Simulation summary

Pt₅B₂ (platinum boride) (C2/c) was studied in PET-OMat-S (machine-learned potential), where its bulk modulus equals 224 GPa.
Ca2MgInO (P4/mmm) was studied in r²SCAN, where its bulk modulus equals 58 GPa.
Within GGA-PBEsol, the Fe-Co-Ga compound FeCo₄Ga₅ (P4/mmm) is found to have a bulk modulus of 201 GPa.
Ag₂NiGaF₈ (silver nickel gallium fluoride) (Cmmm) was studied in SevenNet-0 (machine-learned potential), where its bulk modulus equals 60 GPa.
Within GGA-PBEsol, the V-Mo-Ir compound V₄MoIr₅ (P4/mmm) is found to have a bulk modulus of 309 GPa.
Within GGA-PBEsol, W₃Si₄ (tungsten silicide) (I4/mmm) is found to have a bulk modulus of 246 GPa.
the Ti-Nb-Mo-Co compound TiNbMoCo (Imm2) was studied in PET-OMat-S (machine-learned potential), where its bulk modulus equals 171 GPa.
the Ti-Ta-Nb-Mn compound TiTaNbMn₃ (I4/mmm) was studied in MACE-MPA-0 (machine-learned potential), where its bulk modulus equals 232 GPa.
KAgO₂ (potassium silver oxide) (P2/m) was studied in r²SCAN, where its bulk modulus equals 55 GPa.
Within PET-OMat-S (machine-learned potential), NbRh2Al3 (P4/mmm) is found to have a bulk modulus of 167 GPa.
Hf2Ta3Sb4 (Cm) was studied in PET-MAD-S 1.6 (machine-learned potential), where its bulk modulus equals 106 GPa.
Within MACE-MPA-0 (machine-learned potential), the Cu-Sn-Bi compound CuSnBi (F-43m) is found to have a bulk modulus of 53 GPa.